| Formula | Space group | Theory | Mean atomic volume [Å³ per atom] |
|---|---|---|---|
| Ag$_{2}$MgSnSe$_{4}$ | Pc, no. 7 | r²SCAN | 27.4 |